Simulation summary

With binary-encounter-Bethe (BEB) theory on G0W0 levels//ωB97X-D3(BJ), we obtain for gaseous SnH(NMe2)2 (name: bis(dimethylamido)hydridotin) (remark: this method missed its lab check) a peak electron-impact total ionization cross section (TICS) of 22.5 Å².
With binary-encounter-Bethe (BEB) theory on Hartree-Fock orbitals with an ωB97M-V threshold, we obtain for gaseous In(OAc)2 (name: bis(acetato)indium) (remark: this method missed its lab check) a peak electron-impact total ionization cross section (TICS) of 16.9 Å².
With binary-encounter-Bethe (BEB) theory on G0W0 levels//ωB97X-D3(BJ), we obtain for gaseous SnH2(tBu) (name: (tert-butyl)dihydridotin) (remark: this method missed its lab check) a peak electron-impact total ionization cross section (TICS) of 17.3 Å².
With binary-encounter-Bethe (BEB) theory on G0W0 levels//ωB97X-D3(BJ), we obtain for gaseous GeCl(NH2) (name: amidochlorogermanium) (remark: this method missed its lab check) a peak electron-impact total ionization cross section (TICS) of 10.1 Å².
With binary-encounter-Bethe (BEB) theory on Hartree-Fock orbitals with an ωB97M-V threshold, we obtain for gaseous SiF3(NHtBu) (name: (tert-butylamino)trifluorosilane) (remark: this method missed its lab check) a peak electron-impact total ionization cross section (TICS) of 16.5 Å².
Calculations on gaseous Cu(acac)(SMe2) (name: (acetylacetonato)(dimethyl sulfide)copper) with binary-encounter-Bethe (BEB) theory on G0W0 levels//ωB97X-D3(BJ) (remark: not checked against measurements) yield a peak electron-impact total ionization cross section (TICS) of 30.5 Å² and an electron impact energy at maximum σ_ion of 82 eV.
With binary-encounter-Bethe (BEB) theory on Hartree-Fock orbitals with an ωB97M-V threshold, we obtain for gaseous Zn(NEtMe) (name: (ethylmethylamido)zinc) (remark: this method missed its lab check) a peak electron-impact total ionization cross section (TICS) of 13.9 Å².
Calculations on gaseous Ir(hfac) (name: (hexafluoroacetylacetonato)iridium) with binary-encounter-Bethe (BEB) theory on G0W0 levels//ωB97X-D3(BJ) (remark: not checked against measurements) yield a peak electron-impact total ionization cross section (TICS) of 25.9 Å² and an electron impact energy at maximum σ_ion of 94 eV.
Calculations on gaseous FeI(CO)2 (name: dicarbonyliodoiron) with binary-encounter-Bethe (BEB) theory on G0W0 levels//ωB97X-D3(BJ) (remark: not checked against measurements) yield a peak electron-impact total ionization cross section (TICS) of 15.1 Å² and an electron impact energy at maximum σ_ion of 78 eV.
With binary-encounter-Bethe (BEB) theory on Hartree-Fock orbitals with an ωB97M-V threshold, we obtain for gaseous Sn(NH2) (name: amidotin) (remark: this method missed its lab check) a peak electron-impact total ionization cross section (TICS) of 7.54 Å².
Calculations on gaseous BCl3 (name: boron trichloride) with binary-encounter-Bethe (BEB) theory on Hartree-Fock orbitals with an ωB97M-V threshold (remark: this method missed its lab check) yield a peak electron-impact total ionization cross section (TICS) of 10.4 Å².
With binary-encounter-Bethe (BEB) theory on Hartree-Fock orbitals with an ωB97M-V threshold, we obtain for gaseous SiHFI (name: fluoroiodosilyl radical) (remark: this method missed its lab check) a peak electron-impact total ionization cross section (TICS) of 9.12 Å².
Calculations on gaseous AlCl(OH2) (name: aquachloroaluminium) with binary-encounter-Bethe (BEB) theory on G0W0 levels//ωB97X-D3(BJ) (remark: this method missed its lab check) yield a peak electron-impact total ionization cross section (TICS) of 9.89 Å².
With binary-encounter-Bethe (BEB) theory on G0W0 levels//ωB97X-D3(BJ), we obtain for gaseous Rh(EtCp)(C2H4) (name: (ethylcyclopentadienyl)(ethylene)rhodium) (remark: not checked against measurements) a peak electron-impact total ionization cross section (TICS) of 32.0 Å² and an electron impact energy at maximum σ_ion of 71 eV.
Calculations on gaseous NHF2 (name: difluoroamine) with binary-encounter-Bethe (BEB) theory on G0W0 levels//ωB97X-D3(BJ) (remark: this method missed its lab check) yield a peak electron-impact total ionization cross section (TICS) of 4.56 Å².
Calculations on gaseous ClO (name: chlorine monoxide) with binary-encounter-Bethe (BEB) theory on G0W0 levels//ωB97X-D3(BJ) (remark: this method missed its lab check) yield a peak electron-impact total ionization cross section (TICS) of 4.65 Å².
With binary-encounter-Bethe (BEB) theory on G0W0 levels//ωB97X-D3(BJ), we obtain for gaseous SiClBrI2 (name: bromochlorodiiodosilane) (remark: this method missed its lab check) a peak electron-impact total ionization cross section (TICS) of 21.2 Å².
Calculations on gaseous Hf(iPr)Cl3 (name: trichloro(isopropyl)hafnium) with binary-encounter-Bethe (BEB) theory on G0W0 levels//ωB97X-D3(BJ) (remark: not checked against measurements) yield a peak electron-impact total ionization cross section (TICS) of 23.2 Å² and an electron impact energy at maximum σ_ion of 70 eV.
With binary-encounter-Bethe (BEB) theory on G0W0 levels//ωB97X-D3(BJ), we obtain for gaseous AlCl(SH) (name: chloro(sulfanyl)aluminium) (remark: this method missed its lab check) a peak electron-impact total ionization cross section (TICS) of 11.0 Å².
With binary-encounter-Bethe (BEB) theory on Hartree-Fock orbitals with an ωB97M-V threshold, we obtain for gaseous PHCl2 (name: dichlorophosphine) (remark: this method missed its lab check) a peak electron-impact total ionization cross section (TICS) of 9.75 Å².
Calculations on gaseous Et2O (name: diethyl ether) with binary-encounter-Bethe (BEB) theory on G0W0 levels//ωB97X-D3(BJ) (remark: this method missed its lab check) yield a peak electron-impact total ionization cross section (TICS) of 13.6 Å².
With binary-encounter-Bethe (BEB) theory on Hartree-Fock orbitals with an ωB97M-V threshold, we obtain for gaseous InMe(NMe2) (name: (dimethylamido)(methyl)indium) (remark: this method missed its lab check) a peak electron-impact total ionization cross section (TICS) of 15.3 Å².
With binary-encounter-Bethe (BEB) theory on Hartree-Fock orbitals with an ωB97M-V threshold, we obtain for gaseous InCl2(iPr-amd) (name: dichloro(N,N'-diisopropylacetamidinato)indium) (remark: this method missed its lab check) a peak electron-impact total ionization cross section (TICS) of 32.5 Å².
Calculations on gaseous Si(iPr)F3 (name: trifluoro(isopropyl)silane) with binary-encounter-Bethe (BEB) theory on Hartree-Fock orbitals with an ωB97M-V threshold (remark: this method missed its lab check) yield a peak electron-impact total ionization cross section (TICS) of 12.2 Å².
Calculations on gaseous WSF3 (name: trifluorosulfidotungsten) with binary-encounter-Bethe (BEB) theory on G0W0 levels//ωB97X-D3(BJ) (remark: not checked against measurements) yield a peak electron-impact total ionization cross section (TICS) of 11.4 Å² and an electron impact energy at maximum σ_ion of 89 eV.
With binary-encounter-Bethe (BEB) theory on Hartree-Fock orbitals with an ωB97M-V threshold, we obtain for gaseous Ti(NEt2)4 (name: tetrakis(diethylamido)titanium) (remark: not checked against measurements) a peak electron-impact total ionization cross section (TICS) of 55.5 Å² and an electron impact energy at maximum σ_ion of 76 eV.
Calculations on gaseous W(CO)5(SMe2) (name: pentacarbonyl(dimethyl sulfide)tungsten) with binary-encounter-Bethe (BEB) theory on Hartree-Fock orbitals with an ωB97M-V threshold (remark: not checked against measurements) yield a peak electron-impact total ionization cross section (TICS) of 27.0 Å² and an electron impact energy at maximum σ_ion of 82 eV.
With binary-encounter-Bethe (BEB) theory on G0W0 levels//ωB97X-D3(BJ), we obtain for gaseous EtCOOH (name: propionic acid) (remark: this method missed its lab check) a peak electron-impact total ionization cross section (TICS) of 10.8 Å².
Calculations on gaseous CH2I2 (name: diiodomethane) with binary-encounter-Bethe (BEB) theory on G0W0 levels//ωB97X-D3(BJ) (remark: this method missed its lab check) yield a peak electron-impact total ionization cross section (TICS) of 13.9 Å².
Calculations on gaseous LaOBr (name: bromooxolanthanum) with binary-encounter-Bethe (BEB) theory on G0W0 levels//ωB97X-D3(BJ) (remark: not checked against measurements) yield a peak electron-impact total ionization cross section (TICS) of 13.0 Å² and an electron impact energy at maximum σ_ion of 66 eV.
With binary-encounter-Bethe (BEB) theory on G0W0 levels//ωB97X-D3(BJ), we obtain for gaseous InEt(hmds) (name: (bis(trimethylsilyl)amido)(ethyl)indium) (remark: this method missed its lab check) a peak electron-impact total ionization cross section (TICS) of 39.9 Å².
Calculations on gaseous RuS3 (name: ruthenium trisulfide) with binary-encounter-Bethe (BEB) theory on G0W0 levels//ωB97X-D3(BJ) (remark: not checked against measurements) yield a peak electron-impact total ionization cross section (TICS) of 16.9 Å² and an electron impact energy at maximum σ_ion of 64 eV.